{"formula": "MnAgK2F6", "sg": "#225", "xc": "PBEsol", "crystal density [g/cc]": 3.855, "mean nearest-neighbour distance [Å]": 2.189, "lattice parameter a [Å]": 8.489, "mean bond length between the Mn site and its 6 nearest neighbours [Å]": 1.938}
{"formula": "HfZrW4", "sg": "F-43m", "case": "+4.5% biaxial strain in the (001) plane", "xc": "PBE", "crystal density [g/cc]": 14.37, "mean nearest-neighbour distance [Å]": 2.826, "min. W–1NN distance [Å]": 2.701, "largest W–ligand distance in the first coordination shell [Å]": 2.824, "strain component in the direction normal to (001) [%]": -4.518}
{"formula": "Zr2SnPb3O9", "sg": "#65", "xc": "r2SCAN", "crystal density [g/cc]": 8.329, "mean nearest-neighbour distance [Å]": 2.184, "lattice parameter a [Å]": 5.851, "cell parameter along the b axis [Å]": 17.59, "cell length c [Å]": 4.134, "mean bond length between the Sn site and its 6 nearest neighbours [Å]": 2.043}
{"formula": "tantalum pentoxide", "sg": "#59", "case": "at 10 GPa", "xc": "PBEsol", "crystal density [g/cc]": 7.895, "mean nearest-neighbour distance [Å]": 1.911, "shortest interatomic distance involving Ta [Å]": 1.878, "measured": "Ta2O5 (rhombic) at ambient pressure: density 8.2 g/cm³"}
{"formula": "calcium telluride", "sg": "#194", "xc": "PBEsol", "crystal density [g/cc]": 3.618, "mean nearest-neighbour distance [Å]": 3.083, "lattice parameter a [Å]": 5.340, "cell length c [Å]": 6.233, "mean bond length between the Ca site and its 4 nearest neighbours [Å]": 3.091, "measured": "CaTe (B1, Fm-3m): density 4.33 g/cm³"}
{"formula": "Na3H6NbO7", "sg": "#146", "xc": "PBE", "crystal density [g/cc]": 2.653, "mean nearest-neighbour distance [Å]": 1.471, "lattice parameter a [Å]": 8.741, "cell length c [Å]": 7.945, "mean bond length between the Nb site and its 4 nearest neighbours [Å]": 1.867}
{"formula": "HfSi2N4", "sg": "#74", "xc": "PBEsol", "crystal density [g/cc]": 6.921, "mean nearest-neighbour distance [Å]": 1.865, "lattice parameter a [Å]": 5.822, "cell parameter along the b axis [Å]": 5.858, "cell length c [Å]": 8.180, "mean bond length between the Hf site and its 6 nearest neighbours [Å]": 2.108}
{"formula": "Zn4ScNaAs4", "sg": "#10", "xc": "PBEsol", "crystal density [g/cc]": 5.475, "mean nearest-neighbour distance [Å]": 2.537, "lattice parameter a [Å]": 6.664, "cell parameter along the b axis [Å]": 4.048, "cell length c [Å]": 7.076, "cell angle beta (conventional cell) [degrees]": 91.34}
{"formula": "GaIn3Sb4", "sg": "#215", "xc": "PBEsol", "crystal density [g/cc]": 5.653, "mean nearest-neighbour distance [Å]": 2.732, "lattice parameter a [Å]": 6.421, "mean bond length between the Sb site and its 4 nearest neighbours [Å]": 2.782}
{"formula": "MgZn3HfO6", "sg": "R3m", "xc": "PBE", "crystal density [g/cc]": 6.102, "mean nearest-neighbour distance [Å]": 2.023, "lattice parameter a [Å]": 3.376, "mean bond length between the Hf site and its 7 nearest neighbours [Å]": 2.156}
{"formula": "Pd2HoCa", "sg": "#225", "case": "ε_biax = +1.5% in the (001) plane", "xc": "PBEsol", "remark": "not the ground state", "crystal density [g/cc]": 8.248, "mean nearest-neighbour distance [Å]": 3.012, "min. Ho–1NN distance [Å]": 3.012, "largest Ho–ligand distance in the first coordination shell [Å]": 3.012, "strain component in the direction normal to (001) [%]": -1.497}
{"formula": "thallium bismuth telluride", "sg": "#166", "xc": "PBEsol", "crystal density [g/cc]": 8.221, "mean nearest-neighbour distance [Å]": 3.188, "lattice parameter a [Å]": 4.501, "cell length c [Å]": 23.09, "mean bond length between the Te site and its 6 nearest neighbours [Å]": 3.236, "measured": "density 8.06 g/cm³, a = 4.526, c = 23.116 Å (CsCl2I type)"}
{"formula": "ε-FeSi-type nickel monosilicide", "case": "ε_biax = +2% in the (001) plane", "xc": "PBE", "crystal density [g/cc]": 6.169, "mean nearest-neighbour distance [Å]": 2.360, "min. Si–1NN distance [Å]": 2.360, "strain component in the direction normal to (001) [%]": -2.941, "measured": "unstrained NiSi (Pnma): density 5.927 g/cm³ (X-ray)"}
{"formula": "WMo3Te8", "sg": "Pmm2", "xc": "rev-vdW-DF2", "crystal density [g/cc]": 8.054, "mean nearest-neighbour distance [Å]": 2.739, "lattice parameter a [Å]": 3.549, "cell parameter along the b axis [Å]": 14.10, "cell length c [Å]": 6.149, "mean bond length between the Te site and its 3 nearest neighbours [Å]": 2.740}
{"formula": "FeCu3Si4", "sg": "#146", "xc": "PBE", "crystal density [g/cc]": 5.970, "mean nearest-neighbour distance [Å]": 2.419, "lattice parameter a [Å]": 6.755, "cell length c [Å]": 7.577, "mean bond length between the Cu site and its 13 nearest neighbours [Å]": 2.678}
{"formula": "InNi2Ge", "sg": "#225", "xc": "PBEsol", "crystal density [g/cc]": 9.194, "mean nearest-neighbour distance [Å]": 2.615, "lattice parameter a [Å]": 6.039, "mean bond length between the In site and its 8 nearest neighbours [Å]": 2.615}
{"formula": "GaAl3O6", "sg": "#155", "xc": "PBEsol", "crystal density [g/cc]": 4.623, "mean nearest-neighbour distance [Å]": 1.880, "lattice parameter a [Å]": 4.834, "cell length c [Å]": 26.27}
{"formula": "LuSH", "sg": "P4/nmm", "xc": "PBE", "crystal density [g/cc]": 7.960, "mean nearest-neighbour distance [Å]": 2.437, "lattice parameter a [Å]": 3.647, "cell length c [Å]": 6.524, "mean bond length between the Lu site and its 4 nearest neighbours [Å]": 2.294}
{"formula": "Sn2SSe3", "sg": "#5", "xc": "PBEsol", "crystal density [g/cc]": 4.741, "mean nearest-neighbour distance [Å]": 2.495, "lattice parameter a [Å]": 8.189, "cell parameter along the b axis [Å]": 10.58, "cell length c [Å]": 8.187, "cell angle beta (conventional cell) [degrees]": 90.86}
{"formula": "ZrMg2GeO6", "sg": "#25", "xc": "PBEsol", "crystal density [g/cc]": 4.046, "mean nearest-neighbour distance [Å]": 1.902, "lattice parameter a [Å]": 3.718, "cell parameter along the b axis [Å]": 7.259, "cell length c [Å]": 4.691, "mean bond length between the Ge site and its 5 nearest neighbours [Å]": 1.862}
{"formula": "silicon carbide", "sg": "#9", "xc": "PBEsol", "crystal density [g/cc]": 3.076, "mean nearest-neighbour distance [Å]": 1.751, "lattice parameter a [Å]": 9.518, "cell parameter along the b axis [Å]": 5.386, "cell length c [Å]": 5.067, "cell angle beta (conventional cell) [degrees]": 90.15, "measured": "SiC (hexagonal, P63mc): density 3.2 g/cm³ (300 K)"}
{"formula": "MoTaO4", "sg": "#113", "xc": "PBEsol", "crystal density [g/cc]": 8.345, "mean nearest-neighbour distance [Å]": 1.986, "lattice parameter a [Å]": 4.899, "cell length c [Å]": 5.653, "mean bond length between the Mo site and its 6 nearest neighbours [Å]": 2.011}
{"formula": "Ga6NP2As3", "sg": "#156", "xc": "r2SCAN", "crystal density [g/cc]": 4.984, "mean nearest-neighbour distance [Å]": 2.294, "lattice parameter a [Å]": 3.830, "cell length c [Å]": 18.86, "mean radius of the first coordination shell around the gallium site [Å]": 2.345}
{"formula": "MgSnS2", "sg": "#123", "xc": "rVV10", "crystal density [g/cc]": 3.865, "mean nearest-neighbour distance [Å]": 2.810, "lattice parameter a [Å]": 3.980, "cell length c [Å]": 5.619, "mean bond length between the Mg site and its 3 nearest neighbours [Å]": 2.811}
{"formula": "SnCdO2", "sg": "#99", "xc": "rev-vdW-DF2", "crystal density [g/cc]": 6.272, "mean nearest-neighbour distance [Å]": 2.224, "lattice parameter a [Å]": 3.974, "cell length c [Å]": 4.410, "mean bond length between the Cd site and its 4 nearest neighbours [Å]": 2.235}
{"formula": "GaZnMg", "sg": "#119", "xc": "PBEsol", "crystal density [g/cc]": 4.257, "mean nearest-neighbour distance [Å]": 2.624, "lattice parameter a [Å]": 4.942, "cell length c [Å]": 5.093, "mean bond length between the Zn site and its 6 nearest neighbours [Å]": 2.702}
{"formula": "Pb2HfTiO6", "sg": "P4mm", "xc": "PBEsol", "crystal density [g/cc]": 9.151, "mean nearest-neighbour distance [Å]": 2.039, "lattice parameter a [Å]": 5.628, "shortest interatomic distance involving Pb [Å]": 2.528}
{"formula": "HfZrPb2O6", "sg": "#123", "xc": "PBEsol", "crystal density [g/cc]": 9.228, "mean nearest-neighbour distance [Å]": 2.228, "lattice parameter a [Å]": 5.834, "cell length c [Å]": 4.125, "mean bond length between the Hf site and its 6 nearest neighbours [Å]": 2.055}
{"formula": "Ge2GaSb3Se8", "sg": "#21", "xc": "PBEsol", "crystal density [g/cc]": 5.928, "mean nearest-neighbour distance [Å]": 2.715, "lattice parameter a [Å]": 7.859, "cell parameter along the b axis [Å]": 10.95, "cell length c [Å]": 7.888, "mean bond length between the Ga site and its 6 nearest neighbours [Å]": 2.693}
{"formula": "Mn2BiCl", "sg": "P4mm", "xc": "rev-vdW-DF2", "crystal density [g/cc]": 6.365, "mean nearest-neighbour distance [Å]": 2.510, "lattice parameter a [Å]": 3.892, "cell length c [Å]": 6.101, "mean bond length between the Bi site and its 4 nearest neighbours [Å]": 2.737}
{"formula": "ScSi2VO8", "sg": "#119", "xc": "PBE", "crystal density [g/cc]": 3.825, "mean nearest-neighbour distance [Å]": 1.701, "lattice parameter a [Å]": 6.418, "cell length c [Å]": 5.903, "mean bond length between the Sc site and its 8 nearest neighbours [Å]": 2.182}
{"formula": "Sn2CSi5", "sg": "#8", "xc": "PBE", "crystal density [g/cc]": 3.932, "mean nearest-neighbour distance [Å]": 2.204, "lattice parameter a [Å]": 7.829, "cell parameter along the b axis [Å]": 7.846, "cell length c [Å]": 5.366, "cell angle beta (conventional cell) [degrees]": 92.52}